Simulation summary

We ran PBE0-D3(BJ) on the gas-phase reaction LaCp3(NHMe2) → LaCp3 + HNMe2 and found that its r(La-N), leaving ligand, reactant geometry is 2.749 angstrom, its summed Wiberg-Mayer bond order to the departing ligand is 0.30, its relaxed force constant of the bond that breaks is 50 N/m, its q_Bader(LG), reactant (LG = leaving group) is 0.04 e and its vertical electronic dissociation energy (unrelaxed fragments) is 97 kJ mol⁻¹.